DFT results

crystal & symmetry & case & method & result & measured \\
\hline
BaGaGe & P63/mmc & (11-20) surface & r2SCAN meta-GGA & electron work function 3.2 eV & - \\
Fe2VSi & Fm-3m & - & Meep, on r²SCAN & wire-grid extinction ratio (ER) at λ = 365 nm 34.6 dB; pass-axis transmittance of the wire grid at 365 nm 68 % & - \\
ordered CdTe0.2S0.8 & I-4, no. 82 & - & HSE06 hybrid DFT & calculated band gap E_g 1.9 eV & CdTe0.2S0.8 (alloy): optical gap 2.0 eV (film, direct allowed transition, Tauc plot) \\
NaCl-type thorium nitride & - & - & GGA-PBEsol & bulk modulus 193 GPa & bulk modulus 175 GPa (NaCl-type, synchrotron XRD) \\
Ca4Sb2Te & I-42d & - & HSE06 hybrid DFT & formation energy per atom -1.4 eV atom⁻¹ & - \\
Gd3As2Te & P-3m1, no. 164 & - & r2SCAN meta-GGA & crystallographic density D_x 7.68 g/cc; energy relative to competing phases -9 meV atom⁻¹; atomization energy per atom 5.09 eV atom⁻¹; DOS at the Fermi level 0.28 per eV per atom & - \\
Ta2MoOs & Fm-3m, no. 225 & - & r2SCAN meta-GGA & spin polarization of the current (negative for minority spin) 0.00 %; smallest unscreened plasma frequency for any polarisation direction 4.27 eV; ω_p (maximum over directions) 4.27 eV; ρλ figure of merit 19.4 10⁻¹⁶ Ω m²; ρ_0λ along the optimal transport axis 19.4 10⁻¹⁶ Ω m²; resistivity × electron MFP, worst axis 19.4 10⁻¹⁶ Ω m² & - \\
Ti5C4N & R-3m, no. 166 & - & r²SCAN+rVV10 & V/N 10 Å³ per atom & - \\